formula; symmetry; case; theory; remark; result
Ge4Se3S; P-1; substitutional Rh on the Ge site (RhGe), ordered alloy, Wyckoff position 2i with 1 S and 2 Se neighbors at an average distance of 2.53 Å; r²SCAN+rVV10; this charge state isn't settled; rhodium Bader net charge at a total defect charge of -1 0.04 e
t-HfO2; -; substitutional Rh on the Hf site (RhHf); r2SCAN meta-GGA; -; rhodium Bader net charge at a total defect charge of -3 0.51 e